First-principles data

| Crystal | Case | Method | Remark | Result |
|---|---|---|---|---|
| copper cluster (n = 6) on a bare TaN(100) substrate in the distorted cubic phase | lowest flat-lying form | GGA-PBEsol | a soft, vacancy-free slab, unlike the real crystal; the flat form isn't level | shortest Cu-Cu distance within the cluster 2.36 Å; shortest distance to a surface N atom 1.98 Å; net Bader charge on the cluster -0.52 e; net Hirshfeld spin moment on the cluster 0.0 μB; adhesion energy against the free cluster frozen in this shape (positive if bound) 6.89 eV |
| clean α-MoO₃(010) surface with an adsorbed Cu_2 cluster | lowest flat-lying form | r²SCAN+rVV10 | may include a change of the surface itself | shortest Cu-Cu distance within the cluster 2.57 Å; shortest distance to a surface O atom 1.83 Å; net Bader charge on the cluster 1.56 e; net Hirshfeld spin moment on the cluster 0.0 μB; adhesion energy against the free cluster frozen in this shape (positive if bound) 4.48 eV |
| clean α-Al₂O₃(0001) surface with an adsorbed Cu_6 cluster | lowest heaped or upright form | r²SCAN+rVV10 | - | shortest Cu-Cu distance within the cluster 2.27 Å; shortest distance to a surface O atom 1.93 Å; net Bader charge on the cluster 0.04 e; net Hirshfeld spin moment on the cluster 0.0 μB; adhesion energy against the free cluster frozen in this shape (positive if bound) 5.66 eV |
| Cu_2 on H-terminated Si(100)-(2×1), one H per dimer atom | lowest flat-lying form | r²SCAN+rVV10 | - | shortest Cu-Cu distance within the cluster 2.28 Å; shortest distance to a surface H atom 1.76 Å; net Bader charge on the cluster -0.05 e; net Hirshfeld spin moment on the cluster 0.0 μB; adhesion energy against the free cluster frozen in this shape (positive if bound) 2.88 eV |
| cluster of 3 Cu atoms on freestanding single-layer MoS₂ with one S vacancy per 16 top-layer S sites | lowest heaped or upright form | r²SCAN+rVV10 | - | shortest Cu-Cu distance within the cluster 2.29 Å; shortest distance to a surface S atom 2.24 Å; net Bader charge on the cluster 0.33 e; net Hirshfeld spin moment on the cluster 0.1 μB; adhesion energy against the free cluster frozen in this shape (positive if bound) 4.88 eV |
| 3-atom Cu cluster on Ru(0001), with a full layer of H in fcc hollows | lowest heaped or upright form | r²SCAN+rVV10 | - | shortest Cu-Cu distance within the cluster 2.31 Å; shortest distance to a surface H atom 1.88 Å; net Bader charge on the cluster 0.44 e; net Hirshfeld spin moment on the cluster 0.0 μB; adhesion energy against the free cluster frozen in this shape (positive if bound) 4.87 eV |
| 6-atom copper cluster on the α-cristobalite SiO₂(101) surface functionalized with 4.9 Si-CH₃ groups/nm² | lowest heaped or upright form | r²SCAN+rVV10 | - | shortest Cu-Cu distance within the cluster 2.27 Å; shortest distance to a surface H atom 1.86 Å; net Bader charge on the cluster 0.02 e; net Hirshfeld spin moment on the cluster 0.0 μB; adhesion energy against the free cluster frozen in this shape (positive if bound) 1.41 eV |
| a 6-atom Cu cluster on β-Si3N4(0001) with 6.0 Si-H and 6.0 NH per nm² | lowest heaped or upright form | r²SCAN+rVV10 | - | shortest Cu-Cu distance within the cluster 2.28 Å; shortest distance to a surface H atom 1.52 Å; net Bader charge on the cluster -0.06 e; net Hirshfeld spin moment on the cluster 0.0 μB; adhesion energy against the free cluster frozen in this shape (positive if bound) 2.55 eV |
| cluster of 2 Cu atoms on Si₀.₅Ge₀.₅(100)-2×1 whose dimer atoms are all singly H-terminated | lowest heaped or upright form | r²SCAN+rVV10 | an atom lies within the surface | shortest Cu-Cu distance within the cluster 2.29 Å; shortest distance to a surface H atom 1.76 Å; net Bader charge on the cluster -0.12 e; net Hirshfeld spin moment on the cluster 0.0 μB; adhesion energy against the free cluster frozen in this shape (positive if bound) 2.51 eV |